Calculated properties

Crystal  Space group  System  experiment  Functional  Remark  Result
cristobalite-type GeO2  #92  N_O defect, sublattice concentration 1/16  -  DFT-PBE  -  substitution energy 4.30 eV
CoFe  #74  -  CoFe (phase not stated): band gap = 0 eV (metallic, no gap)  DFT-PBEsol  -  calculated band gap 0.00 eV
HfSnSi2O8  I-4m2  -  -  PBEsol0  -  calculated widest gap near the Fermi level 5.018 eV; calculated gap between filled and empty levels 5.018 eV
ScAlN2  #115  neutral V_Sc defect, 32-atom supercell  -  DFT-PBEsol  -  calculated widest gap near the Fermi level 1.585 eV; calculated gap between filled and empty levels 0.444 eV
Ge2BiSbTe5 (010) surface  #8  film thickness 9.3 Å  -  DFT-PBE  -  surface energy 0.17 J/m²
SiO2 (110) surface  #20  film thickness 13.0 Å  SiO2 (phase not stated): mean surface energy = 0.287 J/m² (surface free energy in vacuo)  rev-vdW-DF2  doubtful: it includes the strain energy of another functional's geometry  surface energy 1.85 J/m²
Ga3AsSb2 (11-20) surface  #156  film thickness 4.3 Å  -  revPBE  -  electron affinity 3.52 eV
GeSi2C2Sn  #156  P_Si defect (next to 4 C), sublattice concentration 1/8  -  DFT-PBEsol  doubtful  density of states within about 0.4 eV of the Fermi level 0.159 states/eV per atom
HfTi3O8  #71  -  -  RPBE  -  volume 11.4 Å³ per atom
InGaSe2  #160  atomically thin sheet, thickness of 3 layers  -  DFT (r2SCAN)  doubtful  electron affinity 4.92 eV
CdHgBr4  #12  -  -  PBE+D3(BJ)  -  hole mass (harmonic mean over directions) 0.972 m_e
Nb2CN (11-20) surface  #156  film thickness 8.1 Å  -  DFT-PBE  -  work function 3.89 eV
Al3In  I4/mmm  Pb substituting for Al (site 2 of 2), 1 in 24  -  rev-vdW-DF2  -  density of states within about 0.4 eV of the Fermi level 0.464 states/eV per atom
Sc5InN6  #12  -  -  DFT-PBEsol  -  lattice constant a 10.54 Å; lattice constant b 3.192 Å; lattice constant c 9.018 Å
rutile WO2  P42/mnm  (100) surface, 7.5 Å film  -  DFT-PBE  -  density of states within about 0.2 eV of the Fermi level 0.370 states/eV per atom
insoluble anhydrite (CaSO4)  -  (001) face, film thickness 7.0 Å  -  DFT (LDA)  -  ionization energy 7.41 eV
zinc-blende GaN (110) surface  #216  film thickness 6.4 Å  -  DFT (r2SCAN)  doubtful: it includes the strain energy of another functional's geometry  surface energy 2.15 J/m²
Sn3Se4S2  #2  -  -  PBE+D3(BJ)  -  formation energy -0.43 eV per atom
ferroelectric LiTaO3 (11-20) surface  #161  film thickness 7.7 Å  -  DFT-PBEsol  -  electron affinity 3.91 eV
AlTaO4  #109  Zn_Al defect, sublattice concentration 1/6  -  DFT-PBE  -  substitution energy 5.66 eV
WMoS3Te  #44  neutral V_Mo defect (site 1 of 2), 24-atom supercell  -  DFT (LDA)  doubtful: the moment doesn't fit the electron count, so bands are partly filled on this k-mesh  net spin moment of the cell 0.950 μB; largest spin moment on one atom 0.151 μB
Hg2TeSe  #115  -  -  DFT-PBEsol  -  volume 31.7 Å³ per atom
TaN  #194  neutral V_N defect, nitrogen-rich, 36 atoms/cell  -  DFT (r2SCAN)  -  formation energy 3.20 eV
1T-SnSe2  P-3m1  sheet, 4 layers  SnSe2 (P-3m1): electron affinity = 5.18 eV (n-type)  HSE06@PBE  -  electron affinity 5.17 eV
InGa3Se3S  #156  neutral V_S defect, 32-atom supercell  -  PBE0  doubtful  calculated widest gap near the Fermi level 1.164 eV
NbW2Si6  C2/m  (100) surface, 11.9 Å film  -  DFT-PBE  -  work function 4.83 eV
InAlP2  #160  neutral V_Al defect (site 3 of 4), 48-atom supercell  -  PBE+D3  doubtful: the moment doesn't fit the electron count, so bands are partly filled on this k-mesh  net spin moment of the cell 2.349 μB; largest spin moment on one atom 0.544 μB
PtS2  #164  atomically thin sheet, thickness of 3 layers  -  LAK  -  electron affinity 4.81 eV
Cd2Zn5O7  R3m  -  -  MACE-MPA-0+D3(BJ) (machine-learned potential)  -  elastic constant C44 21.57 GPa
BaZrO3  #65  ε_biaxial = +0.8%, strain plane (110)  -  DFT-PBE  -  lattice constant a 5.954 Å; lattice constant b 6.027 Å; lattice constant c 4.262 Å
Mg3ZnO4  #156  -  -  DFT (LDA)  -  formation energy -2.66 eV per atom
Li4SiGeO6  #8  -  -  HSE06@PBE  -  calculated smallest direct gap 6.413 eV